## Ga2Mg3S6 [R3]
r2SCAN+rVV10 results
E_form: -1.24 eV per atom

## strontium aluminum niobate [R-3m]
r2SCAN meta-GGA results
E_form: -3.26 eV per atom

## MnO7V2 [C2]
r2SCAN+U results
E_form: -2.13 eV per atom

## CKO3Tl [C2/c]
r2SCAN meta-GGA results
E_form: -1.56 eV per atom

## IrNb3 [Pm-3n]
r2SCAN meta-GGA results
E_form: -0.49 eV per atom

## Ni2Sb2Sm [P4/nmm]
r2SCAN meta-GGA results
E_form: -0.66 eV per atom

## PrCo2In [Pmma]
r2SCAN meta-GGA results
E_form: -0.23 eV per atom

## aluminium arsenide
r2SCAN+rVV10 results
E_form: -0.61 eV per atom
observed: formation enthalpy = -116.3 kJ/mol (zincblende, 300 K)